Calculated properties

Ag₆N₂O₆SeS (space group R3, rhombohedral) | MACE-MPA-0 (machine-learned potential) | transverse acoustic velocity v_T in polycrystalline form 1.380 km/s | Debye temperature from elastic constants 185.4 K
As₂OSe₂ (space group P2₁, monoclinic) | DFT (LDA) | computed energy gap 0.49 eV
Nb₈Ir (space group I4/mmm, tetragonal) | DFT-HSE06 | formation energy per atom -0.23 eV per atom
r-boron nitride, ε_biax = +2% in the (0001) plane, all other strains zero | r2SCAN+rVV10 | E(ε) − E(0) 23.26 meV atom⁻¹ | half-trace of the in-plane stress tensor (compression negative) 20.74 GPa